Compound	Symmetry	Theory	Result
Na2YbCl4	I4/mmm	r2SCAN	density 2.924 g/cm³; mean distance to the nearest neighbour 2.623 Å; lattice constant a 5.306 Å; lattice constant c 14.55 Å; mean distance from the Na site to its 9 nearest neighbours 3.462 Å
Ta3OsRu2Fe3Zn3	Imm2	PBEsol	density 13.26 g/cm³; mean distance to the nearest neighbour 2.595 Å; lattice constant a 4.250 Å; lattice constant b 12.75 Å; lattice constant c 6.006 Å; mean distance from Ru to its 8 nearest neighbours 2.598 Å
Rb2AuF	Cmcm	HSE06	density 5.094 g/cm³; mean distance to the nearest neighbour 2.748 Å; lattice constant a 4.567 Å; lattice constant b 23.96 Å; lattice constant c 4.610 Å; mean distance from the F site to its 6 nearest neighbours 3.066 Å
CoNiCuSn2	P3m1	r2SCAN	density 8.942 g/cm³; mean distance to the nearest neighbour 2.510 Å; lattice constant a 4.176 Å; lattice constant c 5.148 Å; mean distance from the Sn site to its first shell of neighbours 2.620 Å
TaNb5In2	I4/mmm	r2SCAN	density 9.647 g/cm³; mean distance to the nearest neighbour 2.873 Å; lattice constant a 4.855 Å; lattice constant c 12.78 Å; mean distance from the Ta site to its 8 nearest neighbours 2.838 Å
CdZn5S4Te2	P3m1	r2SCAN	density 4.892 g/cm³; mean distance to the nearest neighbour 2.415 Å; lattice constant a 4.015 Å; lattice constant c 20.01 Å; mean distance from the Cd site to its 4 nearest neighbours 2.741 Å
Nb4Pt	R-3m	r2SCAN	density 10.86 g/cm³; mean distance to the nearest neighbour 2.772 Å; lattice constant a 4.632 Å; lattice constant c 14.00 Å; mean distance from the Nb site to its 14 nearest neighbours 3.010 Å
Cu2Al2SO3	Pm	r2SCAN	density 4.826 g/cm³; mean distance to the nearest neighbour 1.946 Å; lattice constant a 5.117 Å; lattice constant b 3.032 Å; lattice constant c 6.154 Å; β of the conventional cell 109.8 °